Simulation summary

When the H$_2$/Mo(111) adsorption system is calculated with RPBE//rev-vdW-DF2 (remark: the same calculation in rev-vdW-DF2 missed its lab check), the adsorption energy (negative if bound) is -0.03 eV.